TiMnO4(100) surface (space group I-4m2, tetragonal), film thickness 3.7 Å
functional: r²SCAN
largest spin moment on one atom: 2.769 μB

TaNbMo2C2 (space group P3m1, trigonal)
functional: r²SCAN
lattice constant a: 3.101 Å
lattice constant c: 9.521 Å